Calculations on N_O-F complex near the a-SiO$_2$/a-InGaZnO$_4$ interface (at a depth of 3.0 Å in amorphous InGaZnO$_4$ from interface 1) with TASK (remark: one site in one model; a metastable level in HSE06; includes a wider rearrangement of the stack; its depth differs with its charge; the same calculation in HSE06 missed its lab check) yield an E$_t$ − E$_v$ (0/-1), a-InGaZnO$_4$ of 1.44 eV.